First-principles data

DFT-PBEsol gives trigonal In3Te2Tl in P3m1 an ωln of 4.6 meV, a λL (clean limit) of 66 nm, a clean-limit coherence length of 586 nm, a superconducting gap variation over the Fermi surface of 46 % and a λ × mean-squared phonon energy of 32 meV².
DFT-PBEsol predicts that CaB2 in P6/mmm has an ωln of 43.0 meV, a λL (clean limit) of 57 nm, a clean-limit coherence length of 24 nm, a superconducting gap variation over the Fermi surface of 230 % and a λ × mean-squared phonon energy of 1839 meV².
DFT-PBEsol gives TiMo2C2 in P-3m1 an ωln of 32.8 meV, a λL (clean limit) of 50 nm, a clean-limit coherence length of 1226 nm and a λ × mean-squared phonon energy of 859 meV².
DFT-PBEsol predicts that hexagonal BaCuGe in P-6m2 has an ωln of 10.2 meV, a λL (clean limit) of 60 nm, a clean-limit coherence length of 221 nm, a superconducting gap variation over the Fermi surface of 45 % and a λ × mean-squared phonon energy of 88 meV².